DFT results

Crystal  Symmetry  Case  Theory  Remark  Result
Na2ThSb2  P-3m1, No. 164  start: r²SCAN  GW (G0W0@r2SCAN)  -  theoretical band gap 1.18 eV
NaNb4O6  P4/mmm, No. 123  -  DFT (r2SCAN)  -  mass per unit volume 5.83 g cm⁻³; decomposition energy ΔE_d (compound minus competing phases) 56 meV per atom; cohesion energy 6.42 eV atom⁻¹; DOS at the Fermi level 0.26 per eV per atom
ScCrC2  P63/mmc  -  DFT (LDA)  -  cell volume per atom 9.8 Å^3/atom
LaCu2Si2  I4/mmm  -  DFT (r2SCAN)  -  line resistivity at 8 nm linewidth and 300 K (square cross-section, r2SCAN) 27.8 μΩ·cm
NaCaBi  P4/nmm, No. 129  -  hybrid DFT (HSE06)  without LO-TO splitting  top zone-centre optical mode 203 1/cm
YZrCN  R3m, No. 160  -  DFT (r2SCAN)  -  enthalpy of formation -1.35 eV atom⁻¹
BiRuTe  P21/c, No. 14  -  DFT (r2SCAN)  -  cell volume per atom 23.6 Å^3/atom
Pb2TeI2  P3m1, No. 156  carriers: electrons  PBEsol, with HSE06's band energies  -  relative contribution of acoustic phonons to the resistivity for conduction electrons, to the nearest 5 per cent 0.0 %; HSE06 electron DOS effective mass 0.32 m_e